First-principles data

aqueous SiF3-OSiH3 + H3PO4 reaction (Si–O cleavage, SiO2 cluster model), 2 extra explicit H2O, [etchant] = 1 M, associative pathway / ωB97M-V/SMD//B3LYP-D4 (remark: this method missed its lab check) / Gibbs free energy change from the separated reactants to the fourth intermediate (an adduct) at 25 °C: 35.8 kJ mol⁻¹ / ΔG(TS5, Si-O breaking) at 25 °C relative to separated reactants: 49.0 kJ mol⁻¹ / Gibbs free energy of the product complex relative to the separated reactants at 25 °C: 34.0 kJ mol⁻¹